PET-OMat-S (machine-learned potential) gives Pt<sub>2</sub>SrBaAsP in P-3m1 (SL with (m, n) = (2, 2)) a bulk modulus of 74 GPa.

SevenNet-0 (machine-learned potential) gives Co<sub>2</sub>Rh<sub>2</sub>Ru<sub>2</sub>TiTa in Pmmm (SL with (m, n) = (1, 1)) a bulk modulus of 236 GPa.